rhombohedral B2AsSb (R3m), neutral vacant Sb site, 28-atom simulation cell / revPBE / calculated widest gap near the Fermi level 0.758 eV / calculated gap between filled and empty levels 0.000 eV
trigonal GaInNAs (P3m1) / revPBE / density of states within about 0.4 eV of the Fermi level 0.274 states/eV per atom
rhombohedral scandium aluminum oxide (ScAlO3) (R32) / SevenNet-l3i5 (machine-learned potential) / formation energy -3.19 eV/atom
WMo (Cmmm), (010) surface, 9.0 Å film / DFT (PBEsol) (remark: doubtful: it includes the strain energy of another functional's geometry) / surface energy 3.35 J/m2
tetragonal aluminum indium gallium phosphide (AlIn2GaP4) (P-42m) / GW (G0W0@PBE) / calculated band gap 1.91 eV; vs experimental value: Al0.25Ga0.25In0.5P (alloy, F-43m): band gap = 2.25 eV (disordered alloy, at direct-indirect crossover composition)
rhombohedral GaInPAs (R3m), neutral antisite In on the As sublattice, biaxial ε∥ = -0.75%, (0001) plane in the ordered lattice's basis, cell size 28 atoms, μi at pure-element values / PET-OMat-S (machine-learned potential) / formation energy 2.19 eV
rhombohedral GaBSb2 (R3m), Ge substituting for Sb (next to 1 B and 3 Ga), 7.14% Ge substitution / DFT (PBE) / density of states within about 0.4 eV of the Fermi level 0.114 states/eV per atom
rhombohedral ordered Zr0.5Ti0.5N (R-3m), Sn substituting for Ti, sublattice concentration 1/7 / MACE-MPA-0 (machine-learned potential) / substitution energy 5.90 eV
tetragonal MoGeSi (I4mm), (110) surface, slab thickness = 4.6 Å / rev-vdW-DF2 / density of states within about 0.2 eV of the Fermi level 0.722 states/eV per atom
C, substitutional As dopant in a sheet, sublattice concentration 1/32 / revPBE+D3(BJ) / net spin moment of the cell 1 μB / largest spin moment on one atom 0.057 μB
sinoite (Si2N2O), neutral vacant Si site, 30-atom simulation cell / DFT (PBE) / calculated widest gap near the Fermi level 4.632 eV / calculated gap between filled and empty levels 0.215 eV
rhombohedral yttrium indium oxide (YInO3) (R32), neutral vacant Y site, 30 atoms per supercell, pure elements as reference / DFT (PBEsol) / formation energy 13.50 eV
trigonal In2CS (P3m1), (11-20) surface, slab thickness = 7.6 Å / rVV10 (remark: doubtful: it includes the strain energy of another functional's geometry) / surface energy 0.92 J/m2
monoclinic ordered Hf0.5Zr0.5O2 (Pc), (010) surface, slab thickness = 15.0 Å / HSE06@PBE / ionization energy 8.24 eV
monoclinic SnSi3CGe3 (Cm) / DFT (PBEsol) (remark: doubtful) / shear modulus (Hill average) 58.24 GPa / Young's modulus (Hill average) 143.3 GPa / Poisson's ratio (Hill average) 0.231 / Vickers hardness (empirical estimate) 8.794 GPa / longitudinal speed of sound in a polycrystal 6.036 km/s / transverse speed of sound in a polycrystal 3.572 km/s
Al3InP2Sb2 (Cm), (010) surface, 4.2 Å film / r2SCAN meta-GGA / calculated smallest direct gap 2.126 eV
monoclinic ordered Sn0.2Ge0.8 (Cm), Sb substituting for Sn (site 1 of 2), sublattice concentration 1/6 / DFT (PBE) / lattice constant a 7.336 Å / lattice constant b 4.218 Å / mean distance from the doped site to its 4 nearest neighbours 2.687 Å / change in volume per atom 0.740 %
Au2AgPd (P-6m2), (11-20) surface, 5.8 Å film / DFT (PBE) / work function 4.69 eV
orthorhombic tin zinc oxide (Sn3ZnO4) (Pmm2), F substituting for O (next to 2 Zn), sublattice concentration 1/16 / HSEsol (remark: doubtful: the moment doesn't fit the electron count, so bands are partly filled on this k-mesh) / calculated gap between filled and empty levels 0.000 eV / net spin moment of the cell 0.750 μB / largest spin moment on one atom 0.020 μB
In2Ga2AsP3 (Pm) / PET-OMat-S (machine-learned potential) / formation energy -0.30 eV/atom
rhombohedral indium telluride (InTe) (R3m), freestanding sheet, 1 ML / PBE+D3(BJ) / electron affinity 3.86 eV
NaBiSO (I41md) / MACE-MPA-0 (machine-learned potential) (remark: doubtful: the cell and its end members may not have kept one structure) / energy of mixing from NaBiS2 and NaBiO2 in the I41/amd structure 108.3 meV/atom
tetragonal intermetallic RuCuAl4 (I422), neutral antisite Ru on the Cu sublattice, 24 atoms per supercell, pure elements as reference / DFT (PBEsol) / formation energy -0.18 eV
1T-SnSe2 / HSEsol / calculated smallest direct gap 1.488 eV; vs experimental value: smallest direct gap = 1.62 eV (CdI2 type (C6), direct transition, optical absorption)